First-principles data

According to PET-OMAD-S (machine-learned potential), Na4Au2CS [Amm2, #38] (remark: without LO-TO splitting) has a highest phonon wavenumber at q = 0 (without LO–TO splitting) of 583 cm-1.